PuCo2B2 [No. 139] by GGA-PBEsol -> surface energy for the energetically favored orientation and termination 1.60 J m-2, work function Φ for the most stable facet and termination 2.89 eV
LaAuZn3 [No. 63] by r²SCAN -> magnetization M 0.0 Bohr magnetons per atom